Simulation summary

MoCuAl10 (P-1), neutral B_i center, periodic cell with 36 atoms by r2SCAN+SOC → near-Fermi-level density of states (DOS, window half-width ≈ 0.4 eV) 0.420 states/eV per atom
Ga3Al3P4As2 (Cm), neutral V_Al center (next to 4 P), periodic cell with 36 atoms by optB88-vdW (remark: doubtful) → total spin moment per cell 1.078 μ_B
Au8AgZn5 (I-4), In_Zn center (site 1 of 2), site fraction 1/10 by r²SCAN → near-Fermi-level density of states (DOS, window half-width ≈ 0.4 eV) 0.267 states/eV per atom
ScNi8P2 (C2/m), (001) surface, 20.2 Å film by HSE (remark: doubtful: it includes the strain energy of another functional's geometry) → surface energy γ 1.76 J m-2